Task: estimate the DFT-HSE06 result for the (Ba_Hf–F_O) defect complex in m-HfO2 (charge 0, spin 1/2, on the O site with 3 Hf at a mean 2.08 Å, about C1 symmetry, nucleus: Hf with 7 O at 1.98 to 2.36 Å, 2.27 Å from the atom with the most spin) (remark: this charge is never the stable one).
Answer: Voronoi spin population of the atom -0.013 electrons, PAW-sphere s spin population of the atom -0.001 electrons, integrated p spin density inside the atomic PAW sphere -0.001 electrons and d contribution to the site's PAW-sphere spin magnetisation -0.012 electrons